First-principles data

compound & space group & theory & nearest neighbours (P–S) [Å] & nearest neighbours (Cr–S) [Å] \\
\hline
CrP$_{2}$S$_{7}$ & No. 5 & r2SCAN+rVV10 & 2.01 & 2.36 \\